| Formula | Case | Method | Remark | Mean distance from Al to 3 O neighbours (for the defect's Al) [Å] | Mean distance from F to 2 Y neighbours (for the defect's F) [Å] | Net spin moment [μB] |
|---|---|---|---|---|---|---|
| bixbyite Y2O3 | F–Al complex (F_O–Al_Y), charge state -1, C1 symmetry | r2SCAN | the structure may be metastable in r2SCAN | 1.835 | 2.269 | 0 |